At the HSE06@PBE level, a two-dimensional crystal of PtSn2S6 (C2/m, #12) (2 layers) shows an ionization potential of 6.9 eV. According to HSE06, a neutral oxygen vacancy (site 2 of 3) in ZnCa3O4 (Pmn21, #31) (32-atom cell, from the pure elements) has a defect formation energy of 5.3 eV.